Computed values

Calculations on an Al0.5625Ga0.4375N/Al0.75Ga0.25N heterostructure on a (0001) Al0.5625Ga0.4375N substrate with HSE06 with spin–orbit coupling (remark: this method failed a lab check: barrier for holes) yield a VBM of Al0.5625Ga0.4375N relative to Al0.75Ga0.25N of 0.0818 eV.